Simulation summary

Within PBEsol on HSE06 geometries, an O vacancy (charge 0; 0.2 Å into the Si from the Si/SiO2 interface at the channel's lower face; nearest its centre are Si at 1.3 Å, Si at 1.3 Å and O at 2.3 Å) in a stack of HfO2/SiO2 on Si(001) (remark: atoms' shifts narrowly missed their lab check; one small model of the interface) is found to have a defect-induced initial-state Si 2p binding-energy shift for one atom 3.0 Å from the defect center (higher-valued of 2 site types at that distance) of 0.10 eV, a defect-induced ΔEB(Si 2p) (initial state, averaged over 2 atoms 3.1 Å from the defect center) of 0.08 eV, a defect-induced initial-state Si 2p core-level shift for one atom 3.2 Å from the defect center of 0.12 eV, a defect-induced initial-state Si 2p core-level shift for one atom 3.3 Å from the defect center of -0.03 eV, a defect-induced initial-state Si 2p core-level shift for one atom 3.5 Å from the defect center of -0.09 eV and a defect-induced initial-state O 1s core-level shift for one atom 3.6 Å from the defect center of 0.06 eV.
Within PBEsol on HSE06 geometries, Si on C's site (charge 0; 3.7 Å into the 4H-SiC from the interface; nearest its centre are Si at 0.0 Å, Si at 2.2 Å and Si at 2.2 Å) in a stack of SiO2 on (11-20)-oriented SiC (4H polytype) (remark: atoms' shifts narrowly missed their lab check; one small model of the interface) is found to have a defect-induced ΔEB(Si 2p) (initial state, averaged over 4 atoms 2.2 Å from the defect center) of -0.49 eV, a mean defect-induced chemical shift of the carbon 1s binding energy (initial state, 5 atoms, lower-valued of 2 environments at 3.1 Å from the defect centre) of 0.01 eV, a defect-induced initial-state C 1s binding-energy shift for one atom 3.1 Å from the defect center (higher-valued of 2 site types at that distance) of 0.11 eV, a defect-induced initial-state Si 2p core-level shift for one atom 3.1 Å from the defect center of 0.18 eV and a defect-induced ΔEB(C 1s) (initial state, averaged over 5 atoms 3.2 Å from the defect center) of 0.01 eV.